DFT results

With rev-vdW-DF2, we obtain for SnReSe4 (space group P2/m) (P = 0.5 GPa) a cell volume per atom of 23 A^3/atom. With DFT-PBEsol, we obtain for SnC8Si (space group Cm) a cell volume per atom of 8 A^3/atom. Calculations on lead zirconium oxide (space group Amm2) ((001) plane strained biaxially by +1.6%) with DFT-PBEsol yield a hole conductivity effective mass (directional harmonic mean) of 0.599 m_e, an energy difference ΔE with respect to the unstrained lattice of 5.611 meV/atom and a mean in-plane normal stress in the tension-positive convention of 4.048 GPa. Calculations on ordered Mg0.2Zn0.8O (space group P3m1) with DFT-PBEsol yield a unit-cell parameter a of 3.247 angstrom, a cell parameter along the c axis of 25.97 angstrom, a volumetric mass density of 5.123 g/cm^3, a ⟨dNN⟩ of 1.973 angstrom, a shortest Zn–neighbor distance in the first coordination shell of 1.974 angstrom and a d_max from Zn to its first coordination shell of 1.985 angstrom.